Simulation summary

Within DFT-r2SCAN, Zn at the Σ5 (310)[001] symmetric tilt grain boundary in fcc Al (substituting for Al 1.3 Å from the boundary plane, one solute atom per 1.01 nm²) (remark: this method missed its lab check) is found to have an energy of the segregated solute minus that of the solute on a substitutional site in bulk Al of -0.19 eV.